{"compound": "Fr2Na3I2Br3", "space_group": "C2/m", "method": "PBEsol", "Debye temperature derived from elastic moduli [K]": 120.6}
{"compound": "TaVWRu", "space_group": "P4mm", "method": "PBEsol", "Debye temperature derived from elastic moduli [K]": 371.2}
{"compound": "Na4ZnAs2", "space_group": "R-3m", "method": "PBEsol", "Debye temperature derived from elastic moduli [K]": 219.8}
{"compound": "Al2Se2Te", "space_group": "Immm", "method": "HSE06", "Debye temperature derived from elastic moduli [K]": 317.6}
{"compound": "Rb3At2IBr3Cl3", "space_group": "Cm", "method": "PBEsol", "Debye temperature derived from elastic moduli [K]": 91.90}
{"compound": "WPt3", "space_group": "P4/mmm", "method": "PBEsol", "Debye temperature derived from elastic moduli [K]": 316.2}
{"compound": "BiGaF6", "space_group": "R-3", "method": "r2SCAN", "Debye temperature derived from elastic moduli [K]": 256.2}
{"compound": "SrCa5O6", "space_group": "C2/m", "method": "PBEsol", "Debye temperature derived from elastic moduli [K]": 607.6}
{"compound": "Ru2PtAl3", "space_group": "Cmmm", "method": "HSE06", "Debye temperature derived from elastic moduli [K]": 504.3}
{"compound": "Ba4Ge2SeS7", "space_group": "P1", "method": "PBEsol", "Debye temperature derived from elastic moduli [K]": 211.7}
{"compound": "Ca2ZnH3O3F3", "space_group": "Cm", "method": "SevenNet-0+D3(BJ) (machine-learned potential)", "Debye temperature derived from elastic moduli [K]": 292.1}
{"compound": "TiGeSi2O8", "space_group": "Immm", "method": "rigid-ion Morse (force field)", "Debye temperature derived from elastic moduli [K]": 851.7}
{"compound": "Y2SbTe", "space_group": "P4/mmm", "method": "HSE06", "Debye temperature derived from elastic moduli [K]": 272.8}
{"compound": "Rb5BrI4", "space_group": "I4/mmm", "method": "PBEsol", "Debye temperature derived from elastic moduli [K]": 114.2}
{"compound": "GeSi7", "space_group": "Amm2", "method": "PET-OMAD-S (machine-learned potential)", "Debye temperature derived from elastic moduli [K]": 512.2}
{"compound": "TaAgPtZn", "space_group": "I-4m2", "method": "HSE06", "remark": "doubtful: it relaxed to a cell whose proportions differ from the given one's by over 8%", "Debye temperature derived from elastic moduli [K]": 197.3}
{"compound": "KIn2", "space_group": "Imma", "method": "PBEsol", "Debye temperature derived from elastic moduli [K]": 163.5}
{"compound": "Cu2HgCl3I", "space_group": "P1", "method": "GFN1-xTB (tight binding)", "Debye temperature derived from elastic moduli [K]": 145.6}
{"compound": "Zn2ScSn", "space_group": "P4/mmm", "method": "PBEsol", "Debye temperature derived from elastic moduli [K]": 357.2}
{"compound": "MgZn2Al3", "space_group": "Cmmm", "method": "PBEsol", "Debye temperature derived from elastic moduli [K]": 375.8}
{"compound": "CaIn2S3O", "space_group": "Cm", "method": "r2SCAN", "Debye temperature derived from elastic moduli [K]": 331.2}
{"compound": "ZnScAlSSe3", "space_group": "P1", "method": "PBEsol", "Debye temperature derived from elastic moduli [K]": 203.4}
{"compound": "CaMgAu2", "space_group": "P4/mmm", "method": "HSE06", "Debye temperature derived from elastic moduli [K]": 201.6}
{"compound": "LiTaTe2", "space_group": "P6_3/mmc", "method": "PBEsol", "Debye temperature derived from elastic moduli [K]": 247.3}